DFT results

DFT-r2SCAN predicts that AuTc(PO4)2 in P-1, #2 has a net magnetization of 0.17 Bohr magnetons per atom.

r2SCAN+rVV10 predicts that Ta4MoSe10 in Cm has an elastic stiffness constant C46 of -23.7 GPa.

DFT-r2SCAN predicts that Ca4CuIn in C2/c, #15 has an interband imaginary permittivity ε″ at 3 eV of 3.2 and an interband imaginary permittivity ε″ at 5 eV of 3.4.

DFT-r2SCAN predicts that the 119Sn Mössbauer spectrum of CsSnF3 in Pnma has a Sn IS vs. CaSnO3 or SnO2 of 3.05 mm/s, a ΔEQ(Sn) of 2.28 mm/s, an electric field gradient Vzz at Sn of -27.3 ×10²¹ V/m² and an EFG asymmetry parameter η at the Sn site of 0.20.

r2SCAN+rVV10 gives C8H19AlCl2N2 in P2_1, #4 a density of states effective mass for electrons of 1.1 m₀, a CB effective density of states at room temperature of 2.9e+19 cm^-3, an energy difference between the first and second conduction bands of 0.55 eV, an effective hole mass of 13 m₀, a hole DOS mass mdh of 8.9 m₀ and an effective density of states in the valence band at room temperature of 6.7e+20 cm^-3.

DFT-HSE06 predicts that RbMnPS4 in I4/mcm, #140 has a computed band gap of 2.44 eV.

r2SCAN+rVV10 predicts that RbKCd2Br6 in C2/c, #15 has a mean atomic volume of 33.1 A^3/atom.

DFT-r2SCAN gives Ca2LaNbO6 in R3, #146 an average atomic basin volume of calcium from Bader analysis of 12.1 Å^3, an average atomic basin volume of lanthanum from Bader analysis of 19.1 Å^3, an average atomic basin volume of niobium from Bader analysis of 9.3 Å^3 and an average atomic basin volume of oxygen from Bader analysis of 15.2 Å^3.

r2SCAN shifted to the HSE06 gap gives AuO(OH) in P-1, #2 a computed absorption onset relative to the band gap of 0.42 eV, a photon energy at which the direct absorption coefficient reaches 10 μm⁻¹ of 3.68 eV, a direct-transition absorption coefficient α(589 nm) of 0.00 per μm and a limiting efficiency of a 0.5-micrometre-thick solar cell based on the direct absorption spectrum of 5.9 %.

r2SCAN+rVV10 predicts that Ca8Bi4H2O in I4/mmm, #139 has an electric field gradient Vzz at O of 3.47 ×10²¹ V/m², an EFG asymmetry parameter η at the O site of 0.00, an O quadrupolar coupling constant CQ (absolute value) of 2.15 MHz, a max. NQR freq. (O) of 0.644 MHz and an electric field gradient Vzz at H of 0.00 ×10²¹ V/m².

DFT-r2SCAN predicts that Sc2NiIr3 in R-3m, #166 has an intraband plasma frequency of 3.85 eV, a Fermi-surface rms average of vF of 3.48 ×10⁵ m/s, a figure of merit ρ0λ of 12.2 ×10⁻¹⁶ Ω m², a minimum plasma frequency of 3.83 eV, a largest intraband plasma frequency of 3.88 eV and an electrical resistivity times electron mean free path (ρ·λ) for transport along the best axis of 12.0 ×10⁻¹⁶ Ω m².

DFT-r2SCAN gives CsInGe in P4/nmm, #129 an ε1 at 633 nm of 10 and an optical dielectric constant (imaginary part, 633 nm) of 26.